Crystal, Case, Method, Remark, Result
amorphous ternary oxide containing gallium and zinc in a mole ratio of 1 to 1, "O atom (neighbours Ga at 1.81 Å (which has 4 O), Zn at 1.89 Å (4 O), Zn at 1.90 Å (4 O)), defect-free, melt-quenched sample 3, broadened by 1 eV, energy scale aligned to the experimental peak of ZnO", r²SCAN with half a core hole, not checked against measurements; a learned potential made the glass, "O K-edge absorption intensity at the top of peak 1 of 2 (as a cross section) 1.27 Mb; σ_peak (O K-edge, 2nd of 2 peaks) 0.95 Mb"
amorphous ternary oxide containing gallium and zinc in a mole ratio of 2 to 1, "O atom (neighbours Ga at 1.81 Å (which has 4 O), Ga at 1.85 Å (4 O), Zn at 1.93 Å (4 O)), defect-free, melt-quenched sample 1, broadened by 1 eV, energy scale aligned to the experimental peak of ZnO", LAK with a full core hole on r²SCAN geometries, not checked against measurements; a learned potential made the glass, "O K-edge absorption intensity at the top of peak 1 of 3 (as a cross section) 1.28 Mb; σ_peak (O K-edge, 2nd of 3 peaks) 0.40 Mb; σ_peak (O K-edge XAS, peak 3 of 3) 0.45 Mb"
amorphous InGaZnO4 of low density (5.24 g/cm³), "O atom (neighbours Ga at 1.92 Å (which has 3 O), Zn at 1.93 Å (3 O), Zn at 1.94 Å (4 O), Zn at 2.08 Å (4 O); 2.83 Å from the defect) at an O vacancy (charge 0; the missing O was bonded to 2 Ga and 1 Zn; nearest metals Ga at 1.5 Å, Ga at 1.6 Å, Zn at 1.9 Å, Zn at 3.1 Å and Ga at 3.7 Å), 1 eV broadening, energy scale calibrated to ZnO's measured peak", LAK with a full core hole on r²SCAN geometries, not checked against measurements; a learned potential made the glass, "O K-edge absorption intensity at the top of peak 1 of 4 (as a cross section) 1.06 Mb; σ_peak (O K-edge, 2nd of 4 peaks) 0.83 Mb; σ_peak (O K-edge XAS, peak 3 of 4) 0.56 Mb; O K-edge XAS peak cross-section (peak 4 of 4) 0.45 Mb"
amorphous ternary oxide containing indium and gallium in a mole ratio of 1 to 5, "O atom (neighbours Ga at 1.86 Å (which has 5 O), Ga at 1.89 Å (3 O), In at 2.11 Å (5 O); 2.44 Å from the defect) at an O vacancy (charge 0; the missing O was bonded to 3 Ga; nearest metals Ga at 1.4 Å, Ga at 1.6 Å, Ga at 2.8 Å, Ga at 3.2 Å and Ga at 3.4 Å), convolved with a 1 eV broadening function, energies calibrated on the observed peak of ZnO", r²SCAN with a full core hole, not checked against measurements; a learned potential made the glass, "O K-edge absorption intensity at the top of peak 1 of 2 (as a cross section) 1.14 Mb; σ_peak (O K-edge, 2nd of 2 peaks) 0.70 Mb"